Relaxed structures from a DFT study of the ligand transfer F* + AlCl(CH3)2 → CH3* + AlFCl(CH3), which hands CH3 to a top Hf atom (originally bonded to 6 F; already with 2 CH3 in place of as many F) on HfF4(100)

They can include metastable forms and reference structures, such as a clean host or a free molecule. Learned potentials proposed many of the starting structures, and made any amorphous part.

A slab (C2F126H6Hf32), relaxed in r2SCAN+rVV10 with the first 54 atoms held:
166
Lattice="12.5099 0 0 -3.1301 12.1119 0 0 0 30" pbc="T T F"
F 6.862 3.337 6
F -0.847 4.198 6.009
F -0.958 9.393 6
F 3.844 10.254 6.009
F 12.185 1.041 6.611
F 3.534 3.062 6.595
F 4.365 7.097 6.611
F 8.224 9.118 6.595
F 9.27 5.714 6.898
F 1.45 11.769 6.898
F 7.005 0.626 7.086
F -0.815 6.682 7.086
F 9.272 3.13 7.294
F 1.452 9.186 7.294
Hf 7.364 2.529 7.61
Hf 10.753 4.718 7.566
Hf -0.456 8.585 7.61
Hf 2.933 10.774 7.566
F 1.586 2.205 8.095
F 6.276 8.261 8.095
F 4.196 5.037 8.199
F 8.885 11.093 8.199
F 5.468 2.561 8.308
F 10.158 8.617 8.308
F 11.482 2.902 8.389
F 3.661 8.958 8.389
Hf -0.117 1.059 8.47
Hf 3.429 3.119 8.461
Hf 4.573 7.115 8.47
Hf 8.118 9.175 8.461
F 7.421 4.031 8.985
F -0.319 5.206 9.028
F -0.399 10.087 8.985
F 4.371 11.262 9.028
F 1.973 4.347 9.243
F 6.662 10.404 9.243
F 10.512 0.708 9.254
F 3.602 1.217 9.28
F 8.157 1.512 9.276
F 6.129 6.044 9.302
F 2.691 6.764 9.254
F 8.292 7.274 9.28
F 0.337 7.568 9.277
F -1.691 12.1 9.302
F 9.638 5.04 9.384
F 1.818 11.096 9.384
F 0.243 1.979 10.409
F 4.248 3.604 10.396
Hf 7.881 5.522 10.368
Hf 1.084 5.927 10.354
F 4.932 8.034 10.409
F 8.938 9.661 10.396
Hf 0.06 11.578 10.368
Hf 5.774 11.983 10.354
F 7.16 0.307 11.427
F 8.658 3.9 11.438
F 6.283 4.603 11.412
F 2.777 5.406 11.426
F -0.652 6.355 11.437
F 0.849 9.966 11.449
F -1.533 10.655 11.413
F 7.469 11.462 11.425
F 4.663 0.384 11.514
F 2.285 0.921 11.513
F 9.439 1.513 11.51
F 0.611 4.202 11.453
F 9.348 6.444 11.518
F 6.973 6.979 11.51
F 1.626 7.576 11.499
F 5.3 10.26 11.455
Hf 0.916 2.275 12.336
F 2.782 3.083 12.346
Hf 4.384 4.426 12.312
Hf 5.607 8.327 12.335
F 7.473 9.14 12.347
Hf 9.076 10.481 12.308
F 0.005 0.39 12.366
F 4.688 6.449 12.369
F 5.171 2.569 12.73
F 11.428 2.567 12.717
F 3.607 8.631 12.718
F 9.863 8.627 12.723
F 10.351 4.748 13.035
Hf 5.959 0.713 13.126
F 7.558 2.06 13.118
Hf 9.429 2.875 13.106
Hf 10.648 6.769 13.135
F -0.257 8.104 13.102
Hf 1.608 8.92 13.111
F 2.518 10.807 13.087
F 0.898 3.634 13.94
F 8.076 4.218 13.944
F 5.69 4.758 13.916
F 5.594 9.673 13.941
F 0.239 10.257 13.95
F -2.134 10.814 13.922
F 4.036 0.536 14.006
F 9.747 0.964 14.003
F 1.659 1.24 14.015
F 3.186 4.843 14.003
F -0.275 5.787 14.047
F 8.759 6.583 14.034
F 1.908 6.987 13.977
F 6.358 7.284 14.009
F 7.872 10.908 14
F 4.462 11.845 13.974
F 10.141 3.21 15.019
F 2.298 9.208 15.032
F 6.074 1.473 15.062
Hf 1.451 5.276 15.094
Hf 7.145 5.671 15.086
F -1.735 7.604 15.055
Hf 6.134 11.332 15.073
Hf -0.667 11.728 15.072
F 0.705 0.084 16.073
F 2.219 3.62 16.147
F 6.744 3.868 16.127
F 5.457 6.087 16.129
F 1.104 11.215 16.125
F 8.367 0.787 16.179
F -0.134 4.439 16.23
F 8.872 5.148 16.191
F 0.557 6.863 16.193
F 6.882 9.705 16.16
F -1.078 9.989 16.174
F 4.516 10.503 16.17
F 2.858 5.987 16.4
F 7.645 7.21 16.422
F 7.532 12.058 16.402
F 2.926 1.091 16.477
Hf 6.921 2.003 16.979
F 11.377 2.243 17.049
Hf 10.467 4.086 16.969
Hf -0.903 8.08 16.979
Hf 2.645 10.137 16.97
F 3.563 8.316 17.095
F 4.878 2.572 17.163
F 10.836 6.16 17.225
F 9.583 8.649 17.186
F 6.158 0.098 17.273
F 8.772 2.914 17.334
F 0.937 9.003 17.342
Hf 2.969 2.612 17.825
Hf 7.655 8.676 17.823
Hf 12.09 0.422 17.875
Hf 4.216 6.475 17.98
F 1.068 2.013 18.147
F 5.76 8.075 18.149
F 8.013 10.585 18.349
F 3.281 4.528 18.368
H 6.893 5.524 18.462
F -2.072 11.551 18.574
F 10.657 4.104 18.832
F 2.812 10.178 18.84
F 6.837 2.079 18.851
F -0.954 8.078 18.852
C 5.918 5.447 18.959
H 5.754 4.387 19.173
F 11.173 0.956 19.426
F 3.47 1.873 19.472
H 2.054 7.245 19.544
F 8.153 7.9 19.456
C 3.124 7.102 19.749
H 6.051 5.933 19.935
H 3.482 8.054 20.153
H 3.203 6.351 20.543

A slab (AlC4ClF126H12Hf32), relaxed in r2SCAN+rVV10 with the first 54 atoms held:
176
Lattice="12.5099 0 0 -3.1301 12.1119 0 0 0 30" pbc="T T F"
F 6.862 3.337 6
F -0.847 4.198 6.009
F -0.958 9.393 6
F 3.844 10.254 6.009
F 12.185 1.041 6.611
F 3.534 3.062 6.595
F 4.365 7.097 6.611
F 8.224 9.118 6.595
F 9.27 5.714 6.898
F 1.45 11.769 6.898
F 7.005 0.626 7.086
F -0.815 6.682 7.086
F 9.272 3.13 7.294
F 1.452 9.186 7.294
Hf 7.364 2.529 7.61
Hf 10.753 4.718 7.566
Hf -0.456 8.585 7.61
Hf 2.933 10.774 7.566
F 1.586 2.205 8.095
F 6.276 8.261 8.095
F 4.196 5.037 8.199
F 8.885 11.093 8.199
F 5.468 2.561 8.308
F 10.158 8.617 8.308
F 11.482 2.902 8.389
F 3.661 8.958 8.389
Hf -0.117 1.059 8.47
Hf 3.429 3.119 8.461
Hf 4.573 7.115 8.47
Hf 8.118 9.175 8.461
F 7.421 4.031 8.985
F -0.319 5.206 9.028
F -0.399 10.087 8.985
F 4.371 11.262 9.028
F 1.973 4.347 9.243
F 6.662 10.404 9.243
F 10.512 0.708 9.254
F 3.602 1.217 9.28
F 8.157 1.512 9.276
F 6.129 6.044 9.302
F 2.691 6.764 9.254
F 8.292 7.274 9.28
F 0.337 7.568 9.277
F -1.691 12.1 9.302
F 9.638 5.04 9.384
F 1.818 11.096 9.384
F 0.243 1.979 10.409
F 4.248 3.604 10.396
Hf 7.881 5.522 10.368
Hf 1.084 5.927 10.354
F 4.932 8.034 10.409
F 8.938 9.661 10.396
Hf 0.06 11.578 10.368
Hf 5.774 11.983 10.354
F 7.164 0.321 11.429
F 8.674 3.901 11.441
F 6.285 4.599 11.411
F 2.776 5.405 11.427
F -0.662 6.351 11.425
F -1.538 10.654 11.4
F 7.463 11.463 11.428
F 4.67 0.403 11.496
F 2.285 0.92 11.513
F 9.436 1.523 11.502
F 0.612 4.203 11.464
F 9.348 6.423 11.533
F 6.975 6.98 11.507
F 1.621 7.569 11.511
F 0.834 9.97 11.456
F 5.288 10.265 11.451
Hf 0.916 2.273 12.344
F 2.785 3.08 12.346
Hf 4.378 4.426 12.313
Hf 5.604 8.33 12.326
F 7.466 9.147 12.338
Hf 9.084 10.482 12.31
F -0.001 0.393 12.359
F 4.689 6.447 12.362
F 5.176 2.571 12.74
F 11.428 2.572 12.748
F 3.607 8.622 12.712
F 9.851 8.619 12.722
F 2.525 10.803 13.024
Hf 5.951 0.703 13.11
Hf 9.423 2.87 13.111
F 10.355 4.744 13.106
Hf 10.662 6.771 13.133
F -0.268 8.13 13.076
Hf 1.611 8.924 13.121
F 7.556 2.049 13.153
F 8.056 4.244 13.898
F 5.677 4.764 13.906
F 5.586 9.679 13.932
F -2.098 10.81 13.898
F 4.054 0.519 13.993
F 9.745 0.925 13.951
F 1.659 1.227 14.003
F 0.92 3.614 13.971
F 3.165 4.837 14.016
F -0.222 5.806 13.996
F 8.77 6.598 14.048
F 1.903 7.03 14.025
F 6.364 7.292 13.994
F 0.281 10.245 14.013
F 7.889 10.903 13.998
F 4.422 11.83 14.002
F 2.376 9.272 15.021
F 6.063 1.468 15.088
F 10.013 3.143 15.07
Hf 1.444 5.277 15.124
Hf 7.15 5.681 15.054
F -1.708 7.595 15.051
Hf 6.138 11.329 15.056
Hf -0.665 11.749 15.107
F 0.665 0.021 16.05
F 8.356 0.857 16.11
F 6.713 3.84 16.08
F 5.455 6.077 16.079
F 6.94 9.705 16.101
F -0.252 4.438 16.159
F 8.825 5.122 16.201
F 0.522 6.82 16.233
F -1.053 9.994 16.188
F 4.565 10.517 16.216
F 1.139 11.272 16.174
F 2.101 3.651 16.319
F 2.878 1.161 16.401
F 2.852 6.036 16.359
F 7.629 7.215 16.407
F 7.494 12.089 16.391
Hf 6.882 1.997 16.923
Hf 10.416 4.082 17
Hf -0.91 8.082 16.988
Hf 2.657 10.138 16.971
F 11.307 2.257 17.122
F 3.561 8.319 17.093
F 4.901 2.446 17.207
F 10.783 6.169 17.244
F 9.585 8.671 17.162
F 6.265 0.087 17.346
F 0.952 8.991 17.294
F 8.654 2.916 17.444
Hf 7.66 8.694 17.807
Hf 12.071 0.376 17.871
Hf 2.931 2.662 17.935
Hf 4.329 6.517 17.932
F 1.068 1.794 18.048
F 3.85 4.502 17.987
F 5.74 8.221 18.131
F 7.871 10.601 18.344
H 7.11 5.821 18.453
F -2.193 11.35 18.549
F 10.54 4.139 18.865
C 6.139 5.681 18.944
F -0.942 8.099 18.86
F 2.781 10.133 18.85
F 6.727 2.058 18.959
H 6.041 4.607 19.118
Cl 3.866 0.768 19.368
F 11.183 0.915 19.444
H 1.994 6.877 19.409
F 8.187 7.996 19.467
F 2.285 3.384 19.554
C 3.062 6.849 19.666
H 6.245 6.142 19.934
H 3.287 7.818 20.129
H 3.182 6.075 20.431
Al 5.776 1.572 20.468
H 4.04 11.539 20.453
H 4.553 3.84 20.788
C 6.721 0.065 21.216
C 5.214 3.191 21.366
H 6.071 3.793 21.682
H 2.935 11.54 21.815
H 7.522 0.413 21.875
H 4.662 2.915 22.27

A slab (AlC4ClF126H12Hf32), relaxed in r2SCAN+rVV10 with the first 54 atoms held:
176
Lattice="12.5099 0 0 -3.1301 12.1119 0 0 0 30" pbc="T T F"
F 6.862 3.337 6
F -0.847 4.198 6.009
F -0.958 9.393 6
F 3.844 10.254 6.009
F 12.185 1.041 6.611
F 3.534 3.062 6.595
F 4.365 7.097 6.611
F 8.224 9.118 6.595
F 9.27 5.714 6.898
F 1.45 11.769 6.898
F 7.005 0.626 7.086
F -0.815 6.682 7.086
F 9.272 3.13 7.294
F 1.452 9.186 7.294
Hf 7.364 2.529 7.61
Hf 10.753 4.718 7.566
Hf -0.456 8.585 7.61
Hf 2.933 10.774 7.566
F 1.586 2.205 8.095
F 6.276 8.261 8.095
F 4.196 5.037 8.199
F 8.885 11.093 8.199
F 5.468 2.561 8.308
F 10.158 8.617 8.308
F 11.482 2.902 8.389
F 3.661 8.958 8.389
Hf -0.117 1.059 8.47
Hf 3.429 3.119 8.461
Hf 4.573 7.115 8.47
Hf 8.118 9.175 8.461
F 7.421 4.031 8.985
F -0.319 5.206 9.028
F -0.399 10.087 8.985
F 4.371 11.262 9.028
F 1.973 4.347 9.243
F 6.662 10.404 9.243
F 10.512 0.708 9.254
F 3.602 1.217 9.28
F 8.157 1.512 9.276
F 6.129 6.044 9.302
F 2.691 6.764 9.254
F 8.292 7.274 9.28
F 0.337 7.568 9.277
F -1.691 12.1 9.302
F 9.638 5.04 9.384
F 1.818 11.096 9.384
F 0.243 1.979 10.409
F 4.248 3.604 10.396
Hf 7.881 5.522 10.368
Hf 1.084 5.927 10.354
F 4.932 8.034 10.409
F 8.938 9.661 10.396
Hf 0.06 11.578 10.368
Hf 5.774 11.983 10.354
F 7.152 0.331 11.41
F 8.669 3.9 11.433
F 0.617 4.202 11.449
F 6.286 4.598 11.415
F 2.78 5.404 11.422
F -0.655 6.349 11.436
F 0.855 9.965 11.445
F -1.532 10.654 11.411
F 7.464 11.462 11.432
F 4.663 0.379 11.518
F 2.283 0.922 11.509
F 9.433 1.523 11.495
F 9.347 6.439 11.523
F 6.971 6.973 11.52
F 1.627 7.574 11.499
F 5.295 10.262 11.462
Hf 0.917 2.278 12.332
F 2.789 3.08 12.349
Hf 4.385 4.422 12.312
Hf 5.604 8.322 12.343
F 7.468 9.136 12.34
Hf 9.075 10.481 12.302
F 0 0.391 12.365
F 4.689 6.444 12.367
F 5.183 2.566 12.735
F 11.433 2.586 12.704
F 3.606 8.631 12.721
F 9.858 8.627 12.719
Hf 5.967 0.708 13.128
Hf 9.434 2.872 13.104
F 10.355 4.749 13.06
Hf 10.644 6.771 13.135
F -0.262 8.107 13.087
Hf 1.604 8.922 13.108
F 2.517 10.807 13.101
F 7.568 2.061 13.155
F 9.829 0.938 13.923
F 0.9 3.643 13.933
F 8.081 4.249 13.899
F 5.678 4.744 13.929
F 0.232 10.255 13.939
F -2.135 10.816 13.91
F 4.518 11.828 13.867
F 4.033 0.535 13.993
F 1.66 1.248 14.002
F 3.179 4.857 13.993
F -0.272 5.799 14.046
F 8.758 6.598 14.05
F 1.902 6.998 13.978
F 6.331 7.254 14.035
F 5.603 9.652 13.962
F 7.888 10.867 14.014
F 10.097 3.181 15.044
F -1.727 7.618 15.047
F 2.293 9.211 15.034
Hf 6.148 11.36 15.039
F 6.088 1.391 15.095
Hf 1.45 5.285 15.092
Hf 7.148 5.64 15.09
Hf -0.676 11.733 15.057
F 8.385 0.948 15.938
F 0.696 0.117 16.044
F 2.227 3.639 16.13
F 6.825 3.745 16.062
F 4.459 10.647 16.138
F 1.083 11.204 16.104
F -0.151 4.422 16.214
F 8.865 5.151 16.198
F 5.497 5.943 16.221
F 0.55 6.852 16.207
F 6.817 9.74 16.192
F -1.094 9.992 16.16
F 2.948 1.102 16.433
F 2.871 6.023 16.376
F 7.612 7.217 16.42
F 7.52 12.083 16.389
Hf 6.974 1.928 17.013
Hf 10.463 4.09 16.982
Hf -0.911 8.087 16.969
Hf 2.625 10.158 16.961
F 11.341 2.24 17.122
F 4.916 2.567 17.102
F 3.59 8.368 17.08
F 10.827 6.167 17.208
F 9.567 8.643 17.167
F 6.015 0.156 17.318
F 0.931 9.001 17.326
F 8.746 2.974 17.437
Hf 3.014 2.618 17.78
Hf 7.645 8.699 17.806
Hf 12.116 0.415 17.882
Hf 4.199 6.524 17.993
F 1.118 2.013 18.09
F 5.749 8.095 18.135
F 3.329 4.533 18.314
F 8.055 10.604 18.34
F -2.004 11.526 18.465
H 6.771 5.425 18.65
Cl 8.479 0.375 18.778
F 10.702 4.161 18.841
F -0.972 8.092 18.843
F 2.756 10.187 18.834
F 6.589 2.458 18.939
C 5.818 5.579 19.173
F 3.533 1.894 19.434
H 1.902 7.236 19.417
F 8.122 7.946 19.456
F 11.5 0.97 19.567
H 5.53 4.615 19.6
C 2.96 7.098 19.68
H 6.047 6.24 20.018
H 3.287 8.051 20.11
Al 7.397 1.605 20.387
H 9.031 3.576 20.497
H 3.002 6.345 20.473
H 2.332 12.039 20.523
C 6.035 0.526 21.233
C 8.599 2.872 21.211
H 9.44 2.361 21.689
H 5.324 1.149 21.783
H 8.094 3.454 21.986
H 3.344 11.944 21.956

A slab (C3F125H9Hf32), relaxed in r2SCAN+rVV10 with the first 54 atoms held:
169
Lattice="12.5099 0 0 -3.1301 12.1119 0 0 0 30" pbc="T T F"
F 6.862 3.337 6
F -0.847 4.198 6.009
F -0.958 9.393 6
F 3.844 10.254 6.009
F 12.185 1.041 6.611
F 3.534 3.062 6.595
F 4.365 7.097 6.611
F 8.224 9.118 6.595
F 9.27 5.714 6.898
F 1.45 11.769 6.898
F 7.005 0.626 7.086
F -0.815 6.682 7.086
F 9.272 3.13 7.294
F 1.452 9.186 7.294
Hf 7.364 2.529 7.61
Hf 10.753 4.718 7.566
Hf -0.456 8.585 7.61
Hf 2.933 10.774 7.566
F 1.586 2.205 8.095
F 6.276 8.261 8.095
F 4.196 5.037 8.199
F 8.885 11.093 8.199
F 5.468 2.561 8.308
F 10.158 8.617 8.308
F 11.482 2.902 8.389
F 3.661 8.958 8.389
Hf -0.117 1.059 8.47
Hf 3.429 3.119 8.461
Hf 4.573 7.115 8.47
Hf 8.118 9.175 8.461
F 7.421 4.031 8.985
F -0.319 5.206 9.028
F -0.399 10.087 8.985
F 4.371 11.262 9.028
F 1.973 4.347 9.243
F 6.662 10.404 9.243
F 10.512 0.708 9.254
F 3.602 1.217 9.28
F 8.157 1.512 9.276
F 6.129 6.044 9.302
F 2.691 6.764 9.254
F 8.292 7.274 9.28
F 0.337 7.568 9.277
F -1.691 12.1 9.302
F 9.638 5.04 9.384
F 1.818 11.096 9.384
F 0.243 1.979 10.409
F 4.248 3.604 10.396
Hf 7.881 5.522 10.368
Hf 1.084 5.927 10.354
F 4.932 8.034 10.409
F 8.938 9.661 10.396
Hf 0.06 11.578 10.368
Hf 5.774 11.983 10.354
F 7.161 0.326 11.415
F 8.673 3.897 11.434
F 6.289 4.6 11.422
F 2.782 5.403 11.411
F -0.666 6.359 11.412
F -1.536 10.653 11.404
F 7.454 11.452 11.439
F 4.67 0.391 11.501
F 2.286 0.922 11.512
F 9.439 1.511 11.513
F 0.612 4.207 11.453
F 9.349 6.441 11.508
F 6.975 6.973 11.526
F 1.619 7.572 11.515
F 0.849 9.976 11.463
F 5.288 10.258 11.459
F -0.009 0.389 12.344
Hf 0.917 2.274 12.328
Hf 4.383 4.426 12.31
Hf 5.601 8.328 12.338
Hf 9.076 10.483 12.315
F 2.789 3.081 12.356
F 4.691 6.448 12.352
F 7.465 9.137 12.351
F 5.186 2.578 12.743
F 11.43 2.575 12.71
F 3.603 8.628 12.732
F 9.849 8.625 12.72
Hf 5.96 0.707 13.12
Hf 9.436 2.862 13.111
F 10.348 4.75 13.066
Hf 10.653 6.773 13.107
F -0.276 8.136 13.068
Hf 1.601 8.934 13.128
F 2.526 10.809 13.087
F 7.566 2.057 13.156
F 0.901 3.631 13.93
F 8.074 4.242 13.888
F 5.662 4.777 13.945
F -2.107 10.823 13.897
F 4.506 11.829 13.911
F 4.008 0.533 13.962
F 9.778 0.941 14
F 1.61 1.246 14.002
F 3.16 4.906 13.962
F -0.236 5.801 13.966
F 8.744 6.604 14.011
F 1.888 7.046 14.011
F 6.31 7.263 14.048
F 5.6 9.652 13.961
F 0.277 10.252 14.02
F 7.882 10.873 14.035
F 10.118 3.169 15.033
F -1.719 7.571 15.025
F 6.061 1.355 15.067
Hf 1.427 5.274 15.071
Hf 7.18 5.656 15.056
F 2.346 9.251 15.068
Hf 6.125 11.329 15.079
Hf -0.681 11.785 15.094
F 0.661 0.02 16.068
F 2.302 3.741 16.117
F 6.788 3.831 16.053
F -0.184 4.424 16.148
F 4.466 10.547 16.139
F 8.335 0.784 16.155
F 8.897 5.14 16.158
F 0.521 6.832 16.194
F 6.804 9.65 16.228
F -1.03 9.997 16.162
F 1.091 11.31 16.193
F 5.564 5.985 16.306
F 2.854 6.154 16.322
F 2.831 1.211 16.373
F 7.648 7.198 16.403
F 7.512 12.041 16.43
Hf -0.919 8.091 16.944
Hf 6.862 2.011 16.991
Hf 10.465 4.056 16.99
F 9.541 8.72 16.981
Hf 2.614 10.211 16.966
F 4.881 2.512 17.094
F 3.741 8.408 17.127
F 11.437 2.253 17.177
F 10.822 6.171 17.235
F 8.77 2.895 17.304
F 0.976 8.97 17.292
F 6.182 0.093 17.398
Hf 4.166 6.578 17.833
Hf 7.731 8.637 17.839
Hf 12.076 0.302 17.909
Hf 2.878 2.726 17.922
F 1.203 1.506 18.229
F 4.065 4.607 18.172
H 1.344 5.131 18.379
F 7.656 10.521 18.43
F -2.366 11.044 18.483
F -0.989 8.164 18.809
F 2.786 10.106 18.839
F 6.835 2.235 18.856
C 1.466 4.163 18.878
F 10.476 4.168 18.861
H 0.467 3.742 19.011
H 7.039 6.653 19.024
C 6.111 7.247 18.983
H 2.015 7.12 19.418
F 8.732 8.136 19.355
F 11.215 0.849 19.49
F 3.635 1.997 19.48
H 5.498 6.642 19.681
C 3.084 7.042 19.669
H 6.242 8.091 19.688
H 1.833 4.388 19.885
H 3.364 8.022 20.07
H 3.154 6.31 20.478
